Calculated properties

[r2SCAN meta-GGA] CdHg4ZnSe6 (space group Cm), (010) surface, 6.4 Å film (remark: doubtful: it includes the strain energy of another functional's geometry): surface energy per unit area = 0.23 J/m2
[GGA-PBEsol] In2Sb2TeSe5, sheet (remark: doubtful): valence band maximum below the vacuum level = 5.66 eV
[rSCAN] ScGaGeSiO₇ (space group P1) (remark: doubtful: it includes the strain energy of another functional's geometry): enthalpy of mixing ΔH_mix from the Cm end members Sc₂GeSiO₇ and Ga₂GeSiO₇ = 4.710 meV/atom
[GGA-PBE] WPb₂ (space group P6₂22), (0001) surface, thickness t = 10.1 Å: E_vac − E_F = 4.20 eV
[GGA-PBE] HfTiN2 (space group P4/mmm), (110) surface, 6.6 Å film (remark: doubtful: it includes the strain energy of another functional's geometry): surface energy per unit area = 1.38 J/m2
[AM05] SiGe2N4 (space group P21/m), neutral Ge vacancy (site 2 of 2), 28-atom cell, from the pure elements (remark: doubtful: it includes the strain energy of another functional's geometry): energy of formation = 9.03 eV
[HSE06@PBE] GeSi₅N₈ (space group Pm): calculated E_gap = 5.60 eV
[GGA-PBEsol] GeSi₂N₄ (space group P2₁/m): mean bond length at the Si site for 4-fold coordination = 1.744 Å
[WC] CrNbSe4 (space group Pmn21), sheet, 1 layer: E_vac − E_F = 5.16 eV
[GGA-PBE] FePtNi₂ (space group Pmmm), (110) surface, thickness t = 4.2 Å: magnetic moment = 1.22 μB per atom
[GGA-PBEsol] RuIrSi₄ (space group R3̄m), (112̄0) surface, thickness t = 3.8 Å: E_vac − E_F = 4.81 eV
[vdW-DF2] TaVO5 (space group P21/m), (010) surface, 5.6 Å film: electron affinity (EA) = 5.05 eV
[DFT-LDA] WMo (space group Cmmm), (010) surface, thickness t = 9.0 Å: E_vac − E_F = 4.65 eV
[GGA-PBE] Al₃GaSb₄ (space group P4̄3m): G_Hill = 29.26 GPa, aggregate Young's modulus Y (VRH) = 73.24 GPa, enthalpy of mixing ΔH_mix from the F4̄3m end members GaSb and AlSb = 2.235 meV/atom, Hill-averaged Poisson ratio = 0.251, empirically predicted hardness H_V = 4.419 GPa, longitudinal wave velocity of the polycrystalline aggregate = 4.470 km s⁻¹
[rigid-ion Morse (force field)] BaCa₃Ti₄O₁₂ (space group Im3̄m): G_Hill = 87.68 GPa, aggregate Young's modulus Y (VRH) = 225.0 GPa, highest phonon frequency at q = 0 for the cell used in the calculation = 796.4 cm^-1
[B3LYP] ZnCd₃S₄ (space group Cm): calculated largest energy gap near the Fermi level = 2.622 eV, calculated HOMO-LUMO gap = 2.622 eV
[PBE0@PBE] PbCdS₂ (space group R3̄m), (101̄0) surface, thickness t = 5.8 Å: electron affinity (EA) = 3.32 eV
[r2SCAN+rVV10] epsilon-iron monosilicide, (001) surface, thickness t = 11.1 Å (remark: doubtful): surface energy per unit area = 3.03 J/m2
[GGA-PBE] NiFe (space group Cmmm), (010) surface, thickness t = 5.4 Å: surface energy per unit area = 2.28 J/m2
[PET-OMAD-S+D3(BJ) (machine-learned potential)] Se₂S (space group C2) (remark: doubtful: it relaxed to a cell whose proportions differ from the given one's by over 8%): mixing energy relative to Se and S in the P3221 structure = 23.80 meV/atom
[r2SCANh] Al2PAs (space group R3m), neutral Al-on-As antisite, under +1.2% of biaxial strain in the (0001) plane ({111} on the underlying cubic axes), 28-atom cell (remark: doubtful): calculated largest energy gap near the Fermi level = 0.793 eV
[HSE03] Li3Bi, (0001) film, about 8 Å thick, with Ag for the outermost Li: calculated E_gap = 0.00 eV
[GGA-PBE] Sb₄Se₃Te₃ (space group Pm), neutral Se vacancy (VSe) (site 5 of 6), 40-atom supercell, elemental reference states (remark: doubtful: it includes the strain energy of another functional's geometry): energy of formation = 1.19 eV
[MACE-MPA-0+D3(BJ) (machine-learned potential)] YScIn₂N₄ (space group C2/m): B_0 = 156 GPa